{"compound": "bare W(110) versus AlN(0001), with NH2 on three in four of the top Al atoms and NH3 on the rest", "system": "initial uptake of tetrakis(dimethylamido)hafnium after the inhibitor trimethoxy(propyl)silane (100 Pa; a full layer wherever it stays), precursor at 10 Pa", "method": "transition-state theory on optB88-vdW//r²SCAN+rVV10 (no better than guessing on published processes)", "remark": "r2SCAN+rVV10 missed its lab check on sticking probabilities; first steps on ideal surfaces, not a film's selectivity; this approach missed its lab check on selectivity", "log10[uptake rate on W(110) / uptake rate on AlN] at 150 °C": -7.8}